Simulation summary

When C19H16N2O4 [P1] is calculated with r²SCAN+rVV10, the electron density of states mass is 6.4 m_e, the effective density of conduction states at 300 K is 4.1e+20 per cm³, the distance to the next conduction band is 1.43 eV, the hole mass is 6.4 m_e, the hole density of states mass is 8.2 m_e and the effective density of valence states at 300 K is 5.9e+20 per cm³. We ran r²SCAN+rVV10 on C$_{15}$H$_{12}$BF$_{4}$N$_{3}$O [P-1] and found that its electron density of states mass is 6.8 m_e, its effective density of conduction states at 300 K is 4.5e+20 per cm³, its distance to the next conduction band is 0.04 eV, its hole mass is 12 m_e, its hole density of states mass is 8.6 m_e and its effective density of valence states at 300 K is 6.3e+20 per cm³. We ran r2SCAN meta-GGA on NaMgF3 [Cmcm] and found that its electron density of states mass is 0.55 m_e, its effective density of conduction states at 300 K is 1e+19 per cm³, its distance to the next conduction band is 2.95 eV, its hole mass is 5.1 m_e, its hole density of states mass is 7.2 m_e and its effective density of valence states at 300 K is 4.8e+20 per cm³. We ran r2SCAN meta-GGA on NaH$_{2}$F$_{3}$ [Pnma] and found that its electron density of states mass is 0.62 m_e, its effective density of conduction states at 300 K is 1.2e+19 per cm³, its distance to the next conduction band is 1.32 eV, its hole mass is 11 m_e, its hole density of states mass is 17 m_e and its effective density of valence states at 300 K is 1.7e+21 per cm³.